[MACE-MPA-0 (machine-learned potential)] YbLu3Co8 (P-4m2): bulk modulus B0 = 125 GPa
[HSE06] Rb2K3NaF6 (C2): formation energy = -2.70 eV per atom
[PBEsol+SOC] LaIr2 (Fd-3m): electronic DOS in a window of about ±0.2 eV centered on the Fermi energy = 0.721 states/eV per atom
[MS2] SnTi3 (Pm-3n) (remark: doubtful: it includes the strain energy of another functional's geometry): formation energy = -0.35 eV per atom
[SCAN] LaAgCdAs2 (P3m1): atomic volume = 24.0 Å^3/atom
[r2SCAN] SnP3 (Pmm2): formation energy = 0.15 eV per atom
[AM05] ordered SnS0.25Se0.25Te0.5 (R-3m), under 6 GPa pressure: atomic volume = 25.4 Å^3/atom
[LDA] InHgAgSe3 (Cm): calculated E_gap = 0.00 eV
[PET-OMat-S+D3(BJ) (machine-learned potential)] 1T-HfSe2, under 1.5 GPa pressure (remark: without LO-TO splitting): highest phonon wavenumber at q = 0 (without LO–TO splitting) = 225 cm^-1
[HSE06] Cu5V (Cmmm) (remark: not the ground state; doubtful: the cell isn't fully relaxed): calculated E_gap = 0.00 eV
[r2SCAN] GeSiS2Se2 (C2) (remark: without LO-TO splitting): highest phonon wavenumber at q = 0 (without LO–TO splitting) = 518 cm^-1
[HSE06] PtIr (Pmma), in the unit cell of CoPt: electronic DOS in a window of about ±0.2 eV centered on the Fermi energy = 0.996 states/eV per atom
[r2SCAN] Mg4SrK (F-43m): atomic volume = 32.5 Å^3/atom
[PBEsol] FePtAgNi5 (P4/mmm): transverse wave speed cT in a polycrystalline solid = 2.675 km s⁻¹, elastic Debye temperature θD = 390.8 K
[PBEsol] Cd2Sn2NAs3 (C2): bulk modulus B0 = 65 GPa
[vdW-DF] Ga5AsSb4 (Imm2) (remark: doubtful: it includes the strain energy of another functional's geometry): formation energy = -0.17 eV per atom